Ag2In (No. 63); r2SCAN; longest In bond length in the first coordination shell: 3.109 Å
Ga2AlBP4 (No. 156), (10-10)-plane biaxial strain: +3%; r2SCAN; cell volume per atom: 19.0 Å³ per atom
Rb2PtSe2 (No. 71); PET-MAD-S 1.6 (machine-learned potential); cell volume per atom: 29.6 Å³ per atom
Mg2CdZnS4 (No. 8); vdW-DF3-opt1; cell volume per atom: 22.3 Å³ per atom
LaHCl2 (No. 194); r2SCAN+D3(BJ) (remark: without LO-TO splitting); maximum zone-center phonon frequency (no LO-TO splitting): 1093 1/cm
TiRuSi (No. 62); PBEsol; calculated energy gap: 0.00 eV
Ta2AuSi (No. 123); HSE06; heat of formation: -0.19 eV atom⁻¹
Mg4BiSbN6 (No. 8); PBEsol; cell volume per atom: 14.0 Å³ per atom
LiSbS2 (No. 62); HSE06+D3(BJ); cell volume per atom: 20.5 Å³ per atom
RaInO6I (No. 149); r2SCAN; calculated smallest valence-to-conduction band gap at the same k-point: 2.867 eV
ZnGaAlS4 (No. 82); PET-OMAD-S (machine-learned potential); heat of formation: -0.89 eV atom⁻¹
H8N2IBr (No. 99); HSE06+D3; cell volume per atom: 12.7 Å³ per atom